CdZnMnTe3 in Imm2, (100) surface / r2SCAN+rVV10 / E$_{surf}$: 0.4 J/m²